DFT results

Calculations on LiIn2 (space group P-3m1) with WC (remark: doubtful) yield a DOS within ~0.2 eV of E_F of 0.292 states/eV per atom.